crystal; space group; theory; effective density of states at the valence band edge at 300 K [per cm³]; E(VB) − E(VB−1) in the spin channel of the valence-band maximum [eV]; separation of the valence-band edges of the two spin channels [eV]
tetragonal Cs2KVOF5; I4mm, tetragonal; r2SCAN+U; 2e+21; 2.23; 2.41
Li8Mn2Pa2O11; P1; r2SCAN+U; 2.4e+20; 0.11; 0.23